Within HSE06, a substitutional Au impurity at the Ag site (13-fold site) in tetragonal InCuAg4 [P4/mmm, No. 123] (1/16 substitution) is found to have a density of states within about 0.4 eV of the Fermi level of 0.256 states/eV per atom.
A substitutional Zn impurity at the Au site (site 2 of 2) in tetragonal Au4ZrSc5 [P4/mmm, No. 123] (1/16 substitution) was studied in rev-vdW-DF2, where its density of states within about 0.4 eV of the Fermi level equals 0.951 states/eV per atom.
Within HSE12s, SrLaRh2N2 [P-4m2] is found to have a density of states within about 0.4 eV of the Fermi level of 0.302 states/eV per atom.
Within PBEsol, monoclinic Pd4Pt6Si5 [C2, No. 5] is found to have a density of states within about 0.4 eV of the Fermi level of 0.330 states/eV per atom.
Within HSE06, a neutral Zr vacancy (next to 6 N) in trigonal Zr8Ge2C3N3 [P-3m1, No. 164] (supercell of 48 atoms) is found to have a density of states within about 0.4 eV of the Fermi level of 0.236 states/eV per atom.
A sheet of TaNi2Te3 was studied in r2SCAN, where its density of states within about 0.4 eV of the Fermi level equals 0.501 states/eV per atom.
A neutral W vacancy in TiTaWRu [P4mm] (32-atom cell) was studied in r2SCAN+SOC, where its density of states within about 0.4 eV of the Fermi level equals 0.647 states/eV per atom.
Within PBEsol, a neutral Si vacancy (site 4 of 4) in monoclinic Pd3IrNb4Si4 [Pm, No. 6] (supercell of 24 atoms) is found to have a density of states within about 0.4 eV of the Fermi level of 0.551 states/eV per atom.
Within PBEsol, a neutral Hf-on-Sb antisite (next to 3 Hf and 3 Zr) in HfZr3Sb2As2 [P3m1] (32-atom cell) is found to have a density of states within about 0.4 eV of the Fermi level of 0.496 states/eV per atom.
Co2Al5 [P63/mmc] was studied in BEEF-vdW (remark: doubtful: the average over energy may be far from the value at the Fermi level itself, and can even change the other way), where its density of states within about 0.4 eV of the Fermi level equals 0.299 states/eV per atom.
Within HSE12, a substitutional Cu impurity at the Si site (site 2 of 3) in cubic Fe11Si5 [Pm-3m, No. 221] (1/10 substitution) is found to have a density of states within about 0.4 eV of the Fermi level of 0.251 states/eV per atom, a spin polarisation near the Fermi level of -13.91 %, a net spin moment of the cell of 57.99 μB and a largest spin moment on one atom of 3.159 μB.
A neutral Co-on-Pt antisite defect in tetragonal PtCo2Fe [P4/mmm, No. 123] (supercell of 32 atoms) was studied in BEEF-vdW, where its density of states within about 0.4 eV of the Fermi level equals 0.997 states/eV per atom, its spin polarisation near the Fermi level equals -61.33 %, its net spin moment of the cell equals 53.9 μB and its largest spin moment on one atom equals 2.856 μB.